DFT results

β-gallia(1 0 0) surface, slab: large | the study of adsorption in HSE06 (starting from r2SCAN's structures) | energy of adsorption of NH₃ from the Heyd–Scuseria–Ernzerhof (HSE06) functional: -0.67 eV